NbW5Mo4 (P4/mmm), (1 1 0) face, 8.9 Å film | HSE06 (remark: doubtful: it includes the strain energy of another functional's geometry) | surface energy 3.5 J/m²
CoPtPdNi (I-4m2), (1 0 0) face, 5.6 Å film | PET-OMat-S (machine-learned potential) | surface energy 2.0 J/m²
Au2Ag8Zn (C2/m), (1 1 0) face, 7.8 Å film | PBEsol | surface energy 1.2 J/m²
LaNi2Ga (P63/mmc), (10-10) surface, 14.4 Å film | PET-OMat-S (machine-learned potential) | surface energy 1.5 J/m²